Relaxed structures from a DFT study of P on Sb's site at the Sb core of the 90° Shockley partial in GaSb (F-43m)

They can include metastable forms and reference structures, such as a clean host or a free molecule. Learned potentials proposed many of the starting structures, and made any amorphous part.

The defect in the dipole's cell (Ga288PSb287), relaxed in r2SCAN:
576
Lattice="21.2393 -21.3152 0.0118 23.7565 21.3152 -0.032 0 0 17.3492" pbc="T T T"
Sb 22.12 -18.208 0.011
Ga 24.596 -17.309 0.01
Sb 24.49 -14.653 0.007
Sb 16.972 -14.645 0.008
Ga 19.482 -13.753 0.012
Ga 26.957 -13.719 0.001
Sb 11.882 -11.097 0.021
Sb 19.444 -11.09 0.009
Sb 26.923 -11.078 -0.002
Ga 21.954 -10.207 0.006
Sb 29.429 -7.566 -0.005
Sb 21.986 -7.546 0.008
Ga 24.494 -6.656 0.004
Ga 31.918 -6.706 0.011
Ga 9.303 -6.621 0.017
Ga 16.986 -6.645 0.001
Sb 9.211 -3.956 0.018
Sb 17.108 -3.983 -0.005
Sb 24.617 -3.995 0.004
Ga 34.559 -3.345 0.014
Ga 4.141 -3.102 0.017
Ga 19.66 -3.105 0.001
Ga 27.128 -3.098 -0.004
Sb 20.012 -0.457 0.002
Ga 1.224 0.448 0.033
Sb 38.347 3.04 -0.009
Sb 22.853 3.105 -0.002
Sb 15.516 3.236 -0.001
Ga 25.377 4.012 -0.003
Ga 40.841 4.008 -0.015
Ga 17.993 4.061 0.002
Sb 33.097 6.603 0.025
Sb 18.063 6.695 0.005
Sb 25.498 6.668 -0.001
Ga 28.02 7.548 0.003
Ga 35.628 7.522 -0.006
Ga 20.548 7.567 -0.003
Sb 20.572 10.213 0.002
Sb 28.061 10.211 -0.001
Ga 15.591 11.089 0.003
Ga 23.058 11.109 -0.007
Ga 30.58 11.096 0.012
Sb 15.56 13.738 0.038
Sb 23.019 13.764 -0.01
Sb 30.554 13.766 -0.005
Ga 18.047 14.574 -0.01
Ga 25.511 14.656 -0.013
Sb 25.4 17.313 -0.02
Sb 3.768 -0.447 0.097
Ga 8.599 0.43 0.077
Ga 33.071 3.909 0.072
Ga 14.95 0.676 0.341
Sb 34.993 -0.738 0.647
Ga 12.66 0.664 1.338
Sb 37.617 -0.667 1.912
Sb 13.229 -3.859 2.003
Sb 11.878 3.156 2.021
Sb 30.626 -11.1 2.144
Ga 13.175 -6.548 2.095
Sb 28.339 -4.018 2.149
Ga 15.861 -3.044 2.143
Sb 31.105 -0.502 2.116
Ga 26.282 0.461 2.094
Ga 42.502 0.469 2.133
Ga 7.03 4.053 2.12
Ga 14.288 4.151 2.132
Ga 9.417 7.589 2.096
Sb 21.618 17.29 2.131
Ga 24.094 18.192 2.138
Sb 18.386 -18.195 2.175
Ga 20.877 -17.295 2.18
Sb 20.753 -14.642 2.176
Sb 28.19 -14.623 2.152
Ga 15.658 -13.799 2.178
Ga 23.247 -13.756 2.172
Sb 15.652 -11.109 2.17
Sb 23.204 -11.1 2.17
Ga 33.124 -10.286 2.16
Ga 10.623 -10.163 2.194
Ga 18.177 -10.208 2.18
Ga 25.695 -10.203 2.17
Sb 33.115 -7.662 2.163
Sb 25.721 -7.551 2.169
Sb 10.635 -7.465 2.18
Sb 18.214 -7.535 2.187
Ga 20.743 -6.657 2.179
Ga 28.215 -6.673 2.161
Sb 5.45 -3.969 2.195
Sb 20.87 -3.992 2.186
Ga 38.001 -3.281 2.17
Ga 30.845 -3.161 2.164
Ga 23.399 -3.093 2.17
Ga 7.96 -3.022 2.231
Sb 16.414 -0.429 2.244
Sb 23.731 -0.443 2.152
Ga 5.08 0.456 2.249
Ga 18.905 0.45 2.204
Sb 4.595 3.1 2.168
Sb 19.146 3.107 2.173
Sb 26.635 3.107 2.153
Ga 36.938 3.846 2.155
Ga 21.643 4.002 2.17
Ga 29.206 3.965 2.159
Sb 29.295 6.64 2.162
Sb 36.886 6.559 2.152
Sb 21.761 6.658 2.167
Sb 14.35 6.762 2.167
Ga 31.84 7.504 2.207
Ga 16.838 7.584 2.166
Ga 24.259 7.562 2.167
Sb 16.84 10.222 2.172
Sb 24.301 10.222 2.166
Sb 31.868 10.199 2.18
Ga 19.325 11.089 2.169
Ga 26.807 11.116 2.165
Sb 19.286 13.733 2.17
Sb 26.784 13.779 2.16
Ga 21.757 14.638 2.158
Ga 29.293 14.681 2.167
Sb 23.764 20.852 2.154
Ga 35.591 -6.817 2.277
Sb 35.555 -4.191 2.317
Sb 34.297 2.978 2.277
Sb 7.672 -0.358 2.414
Ga 33.562 0.403 2.579
Sb 12.669 -0.379 3.87
Ga 12.079 -2.974 4.226
Sb 41.222 -0.467 4.242
Ga 29.879 0.444 4.241
Ga 38.649 0.447 4.195
Ga 10.672 4.106 4.221
Sb 10.655 6.734 4.25
Sb 22.126 -18.205 4.348
Ga 24.603 -17.306 4.35
Sb 16.971 -14.654 4.341
Sb 24.481 -14.657 4.342
Ga 19.483 -13.762 4.343
Ga 26.959 -13.769 4.336
Sb 19.45 -11.101 4.341
Sb 26.907 -11.123 4.335
Ga 29.388 -10.255 4.32
Ga 14.395 -10.161 4.329
Ga 21.959 -10.215 4.339
Sb 21.994 -7.555 4.339
Sb 29.383 -7.623 4.33
Sb 14.412 -7.466 4.303
Ga 31.883 -6.856 4.332
Ga 24.497 -6.657 4.336
Sb 31.887 -4.239 4.328
Sb 24.629 -4.001 4.327
Ga 4.101 -3.119 4.347
Ga 27.14 -3.11 4.317
Sb 3.751 -0.459 4.349
Sb 27.391 -0.455 4.302
Ga 1.243 0.457 4.324
Sb 15.435 3.103 4.276
Sb 22.868 3.106 4.335
Sb 38.318 3.091 4.315
Sb 8.205 3.226 4.323
Ga 17.918 3.996 4.331
Ga 25.394 4.006 4.326
Ga 40.842 4.001 4.305
Sb 18.027 6.652 4.334
Sb 25.513 6.671 4.329
Ga 20.52 7.534 4.333
Ga 35.631 7.5 4.332
Ga 13.126 7.6 4.335
Ga 28.037 7.56 4.327
Sb 13.116 10.223 4.341
Sb 20.554 10.185 4.332
Sb 28.086 10.234 4.328
Ga 23.04 11.095 4.332
Ga 30.61 11.141 4.339
Sb 23.005 13.751 4.328
Sb 30.618 13.831 4.329
Ga 18.052 14.593 4.349
Ga 25.495 14.642 4.325
Sb 25.368 17.297 4.311
Ga 20.401 18.197 4.312
Sb 11.883 -11.112 4.353
Ga 16.96 -6.607 4.354
Ga 9.387 -6.5 4.358
Sb 39.21 -4.077 4.365
Sb 17.052 -3.934 4.364
Sb 9.409 -3.789 4.36
Ga 19.628 -3.082 4.352
Sb 19.992 -0.434 4.425
Ga 15.154 0.431 4.391
Ga 22.544 0.455 4.361
Sb 30.437 3.058 4.354
Sb 33.096 6.577 4.4
Ga 15.616 11.036 4.366
Sb 15.6 13.661 4.41
Ga 34.297 -3.297 4.514
Ga 33.064 3.875 4.455
Ga 8.787 0.658 4.689
Sb 33.812 -0.705 5.052
Ga 11.07 0.649 5.693
Sb 31.165 -0.671 6.258
Sb 37.669 -0.508 6.432
Ga 42.49 0.455 6.416
Sb 11.818 3.139 6.37
Ga 9.427 7.572 6.439
Sb 18.359 -18.206 6.512
Ga 20.857 -17.309 6.516
Sb 20.74 -14.652 6.516
Sb 28.187 -14.615 6.52
Ga 23.237 -13.768 6.514
Ga 15.706 -13.745 6.509
Sb 15.677 -11.073 6.494
Sb 23.191 -11.111 6.512
Sb 30.631 -11.106 6.486
Ga 33.116 -10.253 6.522
Ga 10.624 -10.173 6.522
Ga 18.199 -10.196 6.508
Ga 25.681 -10.22 6.502
Sb 25.702 -7.57 6.507
Sb 33.109 -7.628 6.531
Sb 10.634 -7.475 6.522
Sb 18.235 -7.533 6.503
Ga 20.76 -6.655 6.506
Ga 28.196 -6.711 6.502
Ga 13.17 -6.554 6.493
Sb 28.265 -4.068 6.504
Sb 5.415 -4.004 6.509
Sb 20.895 -3.997 6.502
Sb 13.217 -3.862 6.482
Ga 30.754 -3.271 6.479
Ga 37.958 -3.173 6.513
Ga 7.914 -3.051 6.506
Ga 23.429 -3.101 6.504
Sb 23.761 -0.452 6.517
Ga 26.269 0.474 6.496
Sb 4.594 3.112 6.509
Sb 19.119 3.104 6.508
Sb 26.62 3.119 6.504
Ga 14.302 4.005 6.462
Ga 21.632 3.99 6.499
Ga 29.171 4.001 6.496
Ga 37.04 3.984 6.525
Ga 7.041 4.065 6.519
Sb 14.328 6.654 6.483
Sb 21.752 6.651 6.502
Sb 29.282 6.665 6.505
Sb 36.952 6.653 6.501
Ga 16.812 7.529 6.511
Ga 24.255 7.549 6.497
Ga 31.823 7.529 6.539
Sb 16.838 10.17 6.534
Sb 24.294 10.209 6.499
Sb 31.862 10.215 6.514
Ga 19.322 11.057 6.504
Ga 26.801 11.097 6.497
Sb 19.296 13.701 6.501
Sb 26.77 13.759 6.492
Ga 21.759 14.642 6.497
Ga 29.276 14.653 6.491
Sb 21.648 17.3 6.488
Ga 24.12 18.204 6.487
Sb 23.797 20.867 6.461
Ga 35.594 -6.8 6.582
Sb 35.562 -4.172 6.649
Ga 15.813 -3.003 6.555
Sb 7.331 -0.435 6.612
Ga 4.85 0.449 6.557
Ga 18.675 0.46 6.583
Sb 34.521 3.053 6.635
Sb 16.073 -0.343 6.739
Ga 35.242 0.482 6.938
Sb 11.07 -0.411 8.203
Ga 30.152 0.445 8.546
Ga 38.906 0.436 8.55
Sb 14.447 -7.516 8.639
Ga 11.709 -3.005 8.551
Sb 27.564 -0.458 8.599
Sb 41.386 -0.469 8.623
Sb 30.475 3.088 8.638
Ga 10.686 4.086 8.557
Sb 10.647 6.713 8.607
Ga 13.13 7.556 8.648
Sb 22.118 -18.209 8.687
Ga 24.594 -17.311 8.685
Sb 24.488 -14.654 8.682
Sb 16.975 -14.639 8.684
Ga 19.486 -13.75 8.687
Ga 26.955 -13.721 8.677
Sb 11.883 -11.101 8.695
Sb 19.447 -11.087 8.684
Sb 26.921 -11.079 8.674
Ga 14.407 -10.195 8.667
Ga 21.957 -10.205 8.681
Ga 29.413 -10.211 8.655
Sb 29.43 -7.566 8.671
Sb 21.99 -7.544 8.683
Ga 24.499 -6.655 8.679
Ga 31.922 -6.706 8.695
Ga 9.302 -6.622 8.691
Ga 16.986 -6.645 8.674
Sb 31.973 -4.055 8.695
Sb 39.202 -4.106 8.656
Sb 9.208 -3.957 8.691
Sb 17.11 -3.983 8.668
Sb 24.632 -3.994 8.684
Ga 4.134 -3.104 8.696
Ga 19.663 -3.104 8.673
Ga 27.15 -3.1 8.682
Sb 20.013 -0.455 8.675
Ga 1.222 0.447 8.709
Ga 22.528 0.458 8.659
Sb 8.268 3.106 8.658
Sb 22.853 3.105 8.671
Sb 38.349 3.061 8.681
Sb 15.515 3.237 8.674
Ga 25.378 4.011 8.67
Ga 40.846 4.016 8.664
Ga 17.991 4.067 8.68
Sb 33.101 6.591 8.702
Sb 18.059 6.702 8.687
Sb 25.498 6.668 8.672
Ga 28.021 7.546 8.676
Ga 35.63 7.517 8.67
Ga 20.546 7.567 8.673
Sb 13.123 10.183 8.658
Sb 20.569 10.213 8.679
Sb 28.061 10.21 8.672
Ga 15.605 11.052 8.703
Ga 23.055 11.111 8.669
Ga 30.58 11.094 8.684
Sb 15.579 13.687 8.746
Sb 23.017 13.767 8.668
Sb 30.553 13.765 8.668
Ga 18.052 14.57 8.66
Ga 25.509 14.657 8.664
Sb 25.391 17.314 8.663
Ga 20.395 18.18 8.661
Sb 3.765 -0.448 8.774
Ga 8.597 0.428 8.752
Ga 33.079 3.893 8.753
Ga 34.469 -3.267 8.893
Ga 14.949 0.677 9.016
Sb 34.994 -0.688 9.368
Ga 12.659 0.663 10.014
Sb 37.63 -0.667 10.586
Sb 13.229 -3.86 10.676
Sb 11.878 3.156 10.697
Sb 28.19 -14.622 10.827
Ga 23.247 -13.755 10.848
Sb 15.652 -11.109 10.846
Sb 23.205 -11.099 10.846
Sb 30.628 -11.098 10.819
Ga 33.126 -10.283 10.834
Ga 25.696 -10.202 10.847
Sb 33.118 -7.658 10.845
Sb 25.722 -7.55 10.846
Ga 28.217 -6.672 10.839
Ga 13.175 -6.549 10.768
Ga 38.001 -3.284 10.847
Ga 23.399 -3.093 10.842
Ga 15.861 -3.044 10.815
Sb 31.118 -0.5 10.804
Sb 23.734 -0.443 10.826
Ga 26.286 0.46 10.769
Ga 42.505 0.469 10.815
Sb 4.595 3.1 10.843
Sb 19.146 3.107 10.847
Sb 26.636 3.107 10.827
Ga 36.934 3.847 10.849
Ga 21.643 4.003 10.844
Ga 29.206 3.965 10.836
Ga 7.031 4.054 10.795
Ga 14.287 4.151 10.808
Sb 29.295 6.641 10.836
Sb 36.886 6.559 10.832
Sb 21.761 6.658 10.842
Sb 14.35 6.762 10.844
Ga 9.418 7.59 10.77
Ga 24.259 7.562 10.841
Sb 24.301 10.222 10.84
Ga 19.325 11.09 10.848
Ga 26.807 11.116 10.839
Sb 19.285 13.734 10.846
Sb 26.784 13.779 10.835
Ga 21.756 14.639 10.838
Ga 29.293 14.681 10.841
Sb 21.618 17.29 10.845
Ga 24.094 18.192 10.832
Sb 23.766 20.852 10.835
Sb 18.386 -18.194 10.854
Ga 20.877 -17.294 10.857
Sb 20.754 -14.642 10.851
Ga 15.657 -13.798 10.854
Ga 10.623 -10.163 10.867
Ga 18.177 -10.208 10.855
Sb 10.635 -7.465 10.854
Sb 18.214 -7.534 10.861
Ga 20.743 -6.656 10.852
Sb 5.45 -3.969 10.87
Sb 20.87 -3.992 10.857
Sb 28.342 -4.016 10.855
Ga 30.848 -3.158 10.89
Ga 7.959 -3.022 10.905
Sb 16.414 -0.429 10.917
Ga 5.08 0.456 10.924
Ga 18.905 0.45 10.876
Ga 31.84 7.504 10.878
Ga 16.839 7.584 10.858
Sb 16.841 10.221 10.882
Sb 31.868 10.199 10.851
Ga 35.593 -6.808 10.958
Sb 34.291 2.98 10.979
Sb 35.559 -4.181 11.11
Sb 7.672 -0.358 11.089
Ga 33.569 0.402 11.313
Sb 12.67 -0.379 12.545
Ga 12.08 -2.974 12.9
Sb 41.213 -0.465 12.92
Ga 29.881 0.444 12.922
Ga 38.632 0.424 12.885
Ga 10.673 4.11 12.896
Sb 10.657 6.74 12.925
Sb 22.13 -18.204 13.023
Ga 24.606 -17.304 13.025
Sb 16.968 -14.657 13.017
Sb 24.484 -14.656 13.018
Ga 19.481 -13.765 13.017
Ga 26.962 -13.767 13.011
Sb 11.883 -11.108 13.028
Sb 19.448 -11.102 13.016
Sb 26.911 -11.121 13.011
Ga 29.393 -10.252 12.996
Ga 14.395 -10.159 13.003
Ga 21.957 -10.216 13.014
Sb 21.991 -7.556 13.013
Sb 29.383 -7.621 13.007
Sb 14.412 -7.464 12.977
Ga 31.881 -6.852 13.015
Ga 24.493 -6.658 13.01
Ga 16.96 -6.607 13.027
Ga 9.388 -6.499 13.032
Sb 31.943 -4.24 13.04
Sb 24.615 -4.001 13.005
Sb 17.05 -3.934 13.037
Sb 9.412 -3.789 13.033
Ga 4.108 -3.117 13.026
Ga 19.625 -3.083 13.023
Ga 27.12 -3.107 13.002
Sb 3.754 -0.457 13.027
Sb 27.391 -0.453 12.98
Ga 1.246 0.458 13.002
Ga 22.542 0.455 13.033
Sb 15.435 3.102 12.951
Sb 22.868 3.106 13.008
Sb 30.433 3.062 13.034
Sb 38.315 3.076 13.002
Sb 8.207 3.229 12.998
Ga 17.92 3.99 13.009
Ga 25.393 4.007 12.999
Ga 40.837 3.996 12.983
Sb 18.032 6.645 13.016
Sb 25.514 6.671 13.002
Ga 20.522 7.534 13.009
Ga 35.63 7.507 13.009
Ga 13.128 7.606 13.012
Ga 28.037 7.562 13.001
Sb 13.118 10.23 13.016
Sb 20.557 10.186 13.009
Sb 28.087 10.235 13.001
Ga 23.043 11.093 13.009
Ga 30.611 11.143 13.011
Sb 23.007 13.748 13.005
Sb 30.62 13.832 13.002
Ga 18.045 14.598 13.02
Ga 25.497 14.641 13.001
Sb 25.377 17.296 12.994
Ga 20.361 18.199 13.016
Sb 39.156 -4.075 13.073
Sb 19.992 -0.436 13.097
Ga 15.155 0.43 13.066
Ga 33.053 3.898 13.137
Sb 33.091 6.593 13.078
Ga 15.604 11.075 13.065
Sb 15.58 13.715 13.122
Ga 34.387 -3.368 13.397
Ga 8.789 0.661 13.364
Sb 33.824 -0.746 13.784
Ga 11.072 0.651 14.367
Sb 31.155 -0.687 14.939
Sb 11.819 3.141 15.044
Sb 37.613 -0.555 15.1
Ga 42.487 0.454 15.089
Ga 14.304 4.005 15.136
Ga 9.44 7.595 15.114
Sb 23.795 20.868 15.136
Sb 18.362 -18.207 15.185
Ga 20.859 -17.309 15.19
Sb 20.74 -14.653 15.191
Sb 28.199 -14.602 15.195
Ga 23.236 -13.769 15.189
Ga 15.706 -13.743 15.184
Sb 15.676 -11.072 15.168
Sb 23.19 -11.113 15.187
Sb 30.654 -11.077 15.161
Ga 10.624 -10.169 15.197
Ga 18.198 -10.196 15.182
Ga 25.68 -10.222 15.177
Ga 33.146 -10.211 15.196
Sb 25.696 -7.573 15.181
Sb 33.15 -7.572 15.205
Sb 10.634 -7.472 15.197
Sb 18.233 -7.534 15.177
Ga 20.757 -6.656 15.181
Ga 28.189 -6.715 15.176
Ga 13.17 -6.553 15.167
Sb 28.252 -4.073 15.178
Sb 5.424 -4.004 15.184
Sb 20.884 -3.998 15.177
Sb 13.218 -3.861 15.156
Ga 30.739 -3.287 15.154
Ga 37.758 -3.255 15.195
Ga 23.413 -3.099 15.178
Ga 7.92 -3.05 15.181
Ga 15.813 -3.004 15.23
Sb 23.755 -0.451 15.19
Ga 4.856 0.455 15.232
Ga 26.262 0.479 15.168
Sb 4.601 3.119 15.184
Sb 19.122 3.097 15.182
Sb 26.616 3.122 15.179
Ga 21.634 3.989 15.173
Ga 29.167 4.006 15.172
Ga 37.039 3.991 15.199
Ga 7.048 4.075 15.194
Sb 21.755 6.649 15.177
Sb 14.329 6.655 15.158
Sb 29.28 6.669 15.18
Sb 36.952 6.658 15.176
Ga 16.812 7.532 15.185
Ga 24.258 7.547 15.172
Ga 31.818 7.542 15.216
Sb 16.839 10.176 15.208
Sb 24.298 10.207 15.174
Sb 31.86 10.224 15.189
Ga 19.323 11.063 15.178
Ga 26.804 11.096 15.171
Sb 19.291 13.707 15.175
Sb 26.773 13.758 15.167
Ga 21.755 14.639 15.171
Ga 29.279 14.652 15.165
Sb 21.645 17.296 15.163
Ga 24.117 18.206 15.161
Ga 35.594 -6.571 15.264
P 35.566 -4.161 15.323
Sb 7.334 -0.433 15.287
Ga 18.677 0.454 15.257
Sb 34.516 3.077 15.308
Sb 16.074 -0.344 15.413
Ga 35.226 0.515 15.625
Sb 11.071 -0.411 16.877
Ga 11.711 -3.004 17.227
Ga 30.139 0.445 17.213
Ga 38.883 0.402 17.205
Ga 10.687 4.09 17.231
Ga 14.407 -10.194 17.342
Ga 29.416 -10.209 17.328
Sb 14.446 -7.515 17.314
Sb 32.017 -4.06 17.332
Sb 39.149 -4.107 17.304
Sb 27.552 -0.457 17.27
Sb 41.374 -0.469 17.291
Ga 22.526 0.458 17.334
Sb 8.27 3.109 17.332
Sb 30.472 3.088 17.31
Sb 10.649 6.718 17.281
Ga 13.132 7.56 17.321
Sb 13.123 10.189 17.331
Ga 20.355 18.182 17.306
